1. aluminum nitride in P6_3mc, decohesion at a (10-10) layer of interstitial nickel atoms, wurtzite structure, 1.62 Ni per nm² or 1 per 4 primitive cells of the plane, neutral cell, cut between atomic planes 1.79 Å apart, with Al and N outermost on both sides: HSE06 on r2SCAN geometries (remark: not checked against measurements; may depend on the slab's thickness) change in the relaxed work of separation per Ni atom (its segregation energy from the crystal to the new surface, negative if it embrittles) -3.37 eV, relative change in the relaxed work of separation (from the pure crystal's) -18.7 %, relaxed work of separation (both faces together) 3.80 J/m²